Computed values

Task: estimate the PBE0-D3(BJ)//ωB97X-D3(BJ) result for the gas-phase dissociative electron attachment e⁻ + MoCl4I → MoCl3I + Cl⁻ (remark: not checked against measurements).
Answer: thermochemical threshold energy at 0 K -1.60 eV